Q: What does DFT-r2SCAN give for Rb4MgI6 (R-3c, rhombohedral)?
A: The net magnetization is 0.0 μB per atom.

Task: estimate the DFT-HSE06 result for CsY(CO3)2 (R-3m, rhombohedral).
Answer: net magnetization 0.0 μB per atom

Q: What does DFT-PBEsol give for BaPd2Bi2 (P4/nmm, tetragonal)?
A: The net magnetization is 0.0 μB per atom.

Task: estimate the r2SCAN+rVV10 result for Na2Ga2As2O7 (P-3, trigonal).
Answer: net magnetization 0.0 μB per atom

Q: What does r2SCAN+rVV10 give for BaCaAs2O7 (P21/c, monoclinic)?
A: The net magnetization is 0.0 μB per atom.

Task: estimate the DFT-r2SCAN result for Zr5NiBi3 (P63/mcm, hexagonal).
Answer: net magnetization 0.0 μB per atom

Q: What does r2SCAN+rVV10 give for CsNa2Au3Bi2 (P-3m1)?
A: The net magnetization is 0.0 μB per atom.

Q: What does DFT-r2SCAN give for IrPtBeB2 (P4/nmm, tetragonal)?
A: The net magnetization is 0.0 μB per atom.